Compound	Symmetry	System	Theory	Result
PdPtAl	Pnma	-	r²SCAN	width of the photon-energy range with hyperbolic dispersion 0.00 eV; average interband contribution to Im(ε) in the 800–2500 nm range 36
SnNa2TeO6	P-31c	tin-119 Mössbauer spectra	r²SCAN	Sn isomer shift relative to CaSnO3 or SnO2 0.18 mm/s; nuclear quadrupole splitting of Sn -0.40 mm/s; tin electric field gradient (Vzz) 4.85 ×10²¹ V/m²; EFG asymmetry parameter η at the Sn site 0.00
Al2Ti2Sc	P4/mbm	-	r²SCAN	E_form -0.3 eV per atom
AuLaCaTe3	P21/m	-	r²SCAN+rVV10	tellurium 5s band centre (filled states only, valence band top at zero) -10.93 eV; tellurium 5p occupation number per atom 4.7; tellurium 5p band centre (filled states only, valence band top at zero) -2.38 eV
Ba4GeBr3	P2/c	-	r²SCAN+rVV10	volume per atom 37 Å^3/atom
UCs4Se5	I4	-	HSE06	calculated direct gap Eg^dir 1.87 eV; calculated Eg^SOC 1.38 eV; calculated SOC-corrected minimum direct gap 1.48 eV
Ni17MgY	R3m	-	r²SCAN	yttrium 4d occupation number per atom 2.3; Y 4d-band center vs. EF (occupied states) -2.97 eV; nickel 3d occupation number per atom 8.8; Ni 3d-band center vs. EF (occupied states) -2.19 eV
Bi2Sr4O	I4mm	-	r²SCAN+rVV10	hull distance 0.0 meV atom⁻¹; cohesive energy Ec 3.98 eV per atom; ρ 5.96 g/cm^3; SOC-corrected formation energy -1.719 eV per atom